Calculated properties

Task: estimate the PET-OMat-S (machine-learned potential) result for tetragonal Cs₄Sr₄P₂BiAs (#107).
Answer: transverse speed of sound in a polycrystal 1.338 km/s and elastic Debye temperature 126.8 K